Computed values

InBr (space group Cmcm), -3% biaxial strain in the (010) plane by PET-OMAD-S+D3(BJ) (machine-learned potential) → elastic strain energy 8.159 meV atom⁻¹, mean biaxial stress (tension positive) -1.557 GPa